ωB97M-V//PBE0-D3(BJ) run on gas-phase reaction CH2CHCCH → CHCCCH + H2 (remark: not checked against measurements) finished: reaction enthalpy at 298 K = 180.4 kJ mol⁻¹